DFT results

CH3CHI adsorbed on Ru(0001) precovered with 2.9 tmm per nm², 1.02 nm² cell, tmm: trimethylenemethane by rev-vdW-DF2 → shortest bond from adsorbate C to surface Ru 2.15 Å, shortest bond from adsorbate I to surface Ru 2.68 Å, C-H bond length within the adsorbate 1.10 Å, C-C bond length within the adsorbate 1.52 Å, C-I bond length within the adsorbate 2.22 Å
CH2C(CH)O adsorbed on RuAl(110) exposing both Al and Ru atoms by rev-vdW-DF2 → shortest bond from adsorbate C to surface Ru 2.05 Å, shortest bond from adsorbate C to surface Al 2.44 Å, shortest bond from adsorbate O to surface Al 1.83 Å, longest C-H bond length within the adsorbate 1.10 Å, longest C-C bond length within the adsorbate 1.47 Å, C-O bond length within the adsorbate 1.35 Å